missing O atom with 2 H atoms added, near the boundary of amorphous SiO2 on amorphous InGaZnO4, 6.3 Å into the a-InGaZnO4 from interface 2 by HISS (remark: one site in one model; an unsure charge correction; a lower structure may be missing; includes a wider rearrangement of the stack; its depth differs with its charge; not checked against measurements) → E_b relative to 2 free H atoms (positive if bound), at fixed charge q = +2 5.30 eV, −ΔE for the capture of 2 free H atoms, E_F at the CBM of a-InGaZnO4 5.30 eV
an O vacancy with added 2 H near the interface of amorphous Al2O3 on ZnO(11-20), 0.5 Å into the amorphous Al2O3 from interface 1 by HISS (remark: one site in one model; a lower structure may be missing; the passivant doesn't stay bonded at the defect; not checked against measurements) → binding energy w.r.t. 2 gas-phase H atoms (positive when bound), Fermi level at the valence band edge of ZnO 8.44 eV
an S vacancy with added 2 H near the interface of amorphous HfO2 on monolayer MoS2, 1.5 Å into the monolayer MoS2 from interface 1 by r2SCAN+rVV10 (remark: one site in one model; the passivant doesn't stay bonded at the defect; its depth differs with its charge; not checked against measurements) → binding energy (positive if bound) relative to 2 free H atoms (Fermi level at the VBM of monolayer MoS2) 8.58 eV, binding energy (positive if bound) relative to 2 free H atoms (Fermi level at mid-gap of monolayer MoS2) 6.85 eV
complex of one oxygen vacancy and 2 hydrogen atoms near the interface of SiO2 on the polar surfaces of GaN, a-SiO2/GaN(000-1) N-face, interface 2, 1.4 Å into the a-SiO2 by HISS (remark: one site in one model; not checked against measurements) → E_b relative to 2 free H atoms (positive if bound), at fixed charge q = +1 5.44 eV, E_b relative to 2 free H atoms (positive if bound), at fixed charge q = 0 4.78 eV, E_b relative to 2 isolated H atoms (E_b > 0 if bound), E_F at the conduction band minimum of GaN 4.78 eV
O vacancy with added 2 H near the interface of SiO2 on Si0.75Ge0.25(001) strained to Si, 0.3 Å deep in Si0.75Ge0.25, measured from interface 1 by HISS (remark: one site in one model; not checked against measurements) → E_b relative to 2 free H atoms (positive if bound), at fixed charge q = 0 5.15 eV, binding energy w.r.t. 2 gas-phase H atoms (positive when bound), Fermi level at the valence band edge of Si0.75Ge0.25 5.15 eV, dissociation energy into 2 free H atoms, Fermi level at midgap of Si0.75Ge0.25 5.15 eV, E_b relative to 2 isolated H atoms (E_b > 0 if bound), E_F at the conduction band minimum of Si0.75Ge0.25 5.15 eV
missing nitrogen atom with 2 added hydrogen atoms near the Al0.25Ga0.75N(0001)/Al2O3 interface, 1.5 Å deep in Al0.25Ga0.75N, interface 1, Ga-face (0001) Al0.25Ga0.75N/Al2O3 by HSE06 (remark: one site in one model; the defect moves or rebonds away from this site; includes a wider rearrangement of the stack; a lower state of another sort isn't counted; an unsure charge correction; the passivant doesn't stay bonded at the defect; its depth differs with its charge; not checked against measurements) → binding energy w.r.t. 2 gas-phase H atoms (positive when bound), Fermi level at the valence band edge of Al0.25Ga0.75N 7.33 eV
an O vacancy with added 2 H near the interface of orthorhombic Hf0.5Zr0.5O2(100) on amorphous SiO2, 5.9 Å into the orthorhombic Hf0.5Zr0.5O2 from interface 1 by HSE06 (remark: one site in one model; not checked against measurements) → E_b relative to 2 free H atoms (positive if bound), at fixed charge q = +2 4.87 eV, E_b relative to 2 free H atoms (positive if bound), at fixed charge q = +1 3.77 eV, E_b relative to 2 free H atoms (positive if bound), at fixed charge q = 0 5.74 eV, E_b relative to 2 free H atoms (positive if bound), at fixed charge q = -1 5.89 eV, binding energy (positive if bound) relative to 2 free H atoms (Fermi level at mid-gap of orthorhombic Hf0.5Zr0.5O2) 4.87 eV, binding energy (positive if bound) relative to 2 free H atoms (Fermi level at the CBM of orthorhombic Hf0.5Zr0.5O2) 5.93 eV
2 H at a regular Si–Si bond near the interface of SiO2 on Si0.5Ge0.5(001) held at the Si lattice constant by strain, 1.6 Å deep in Si0.5Ge0.5, measured from interface 1 by r²SCAN (remark: one site in one model; includes a wider rearrangement of the stack; its depth differs with its charge; not checked against measurements) → E_b relative to 2 free H atoms (positive if bound), at fixed charge q = 0 4.54 eV, binding energy w.r.t. 2 gas-phase H atoms (positive when bound), Fermi level at the valence band edge of Si0.5Ge0.5 4.54 eV, dissociation energy into 2 free H atoms, Fermi level at midgap of Si0.5Ge0.5 4.54 eV, E_b relative to 2 isolated H atoms (E_b > 0 if bound), E_F at the conduction band minimum of Si0.5Ge0.5 4.54 eV
missing O atom with 2 H atoms added, near the boundary of amorphous ZrO2 on amorphous SiO2, 0.3 Å into the a-ZrO2 from interface 1 by HSE06 (remark: one site in one model; not checked against measurements) → E_b relative to 2 free H atoms (positive if bound), at fixed charge q = +1 4.58 eV, E_b relative to 2 free H atoms (positive if bound), at fixed charge q = 0 5.14 eV, E_b relative to 2 free H atoms (positive if bound), at fixed charge q = -1 5.26 eV, E_b relative to 2 free H atoms (positive if bound), at fixed charge q = -2 5.73 eV, −ΔE for the capture of 2 free H atoms, E_F at the CBM of a-ZrO2 5.73 eV
complex of one nitrogen vacancy and 2 hydrogen atoms near the interface of Si3N4 on the polar surfaces of GaN, a-Si3N4/GaN(000-1) N-face, interface 2, 1.4 Å into the a-Si3N4 by r²SCAN (remark: one site in one model; not checked against measurements) → E_b relative to 2 free H atoms (positive if bound), at fixed charge q = +1 6.18 eV, dissociation energy into 2 free H atoms, Fermi level at midgap of GaN 6.18 eV, E_b relative to 2 isolated H atoms (E_b > 0 if bound), E_F at the conduction band minimum of GaN 5.71 eV
V_O–2H complex near the Si4O5N2/Si(001) interface, 4.7 Å into the a-Si4O5N2 from interface 1 by HSE06 (remark: one site in one model; its depth differs with its charge; not checked against measurements) → E_b relative to 2 free H atoms (positive if bound), at fixed charge q = 0 7.20 eV, binding energy w.r.t. 2 gas-phase H atoms (positive when bound), mid-gap Fermi level of Si 7.20 eV, binding energy w.r.t. 2 gas-phase H atoms (positive when bound), Fermi level at the conduction band edge of Si 7.20 eV
silicon vacancy with 2 added hydrogen atoms near the interface of HfO2 on silicon(001), 3.1 Å into the silicon from its upper (001) interface with HfO2 (interface 1) by HISS (remark: one site in one model; includes a wider rearrangement of the stack; its rebonding leaves an atom further out short of a bond; not checked against measurements) → binding energy w.r.t. 2 gas-phase H atoms (positive when bound), mid-gap Fermi level of Si 5.40 eV